First-principles data

Calculations on a neutral Pt interstitial in GePdPtSi (Pmc21) (relative to the pure elements, supercell of 32 atoms) with MACE-MPA-0 (machine-learned potential) yield a ΔEf of 1.00 eV.